Computed values

According to PET-MAD (a learned potential), O-covered Ru(0001) prepared by dosing 30 L of O2 at 200 K has an E_ads of the last O atoms of -2.10 eV and an average adsorption energy per O atom of -3.05 eV.